Computed values

Q: What does DFT (LDA) give for a (100)-oriented surface of tetragonal Sc2Ti2Ge2N (space group #139) (film thickness 4.0 Å)?
A: The work function Φ is 3.4 eV.

Task: estimate the SOGGA result for a neutral Ni-on-Ru antisite in tetragonal RuPt2NiAl4 (space group #139) (simulation box of 32 atoms).
Answer: electronic DOS in a window of about ±0.4 eV centered on the Fermi energy 0.388 states/eV per atom

Task: estimate the hybrid DFT (HSE06) result for a (110)-oriented surface of monoclinic MoPAs (space group #12) (film thickness 11.8 Å) (remark: doubtful: it includes the strain energy of another functional's geometry).
Answer: γ_surf 1.5 J/m²

Q: What does rVV10 give for orthorhombic Pt2B (space group #70)?
A: The calculated band-gap energy is 0.0 eV.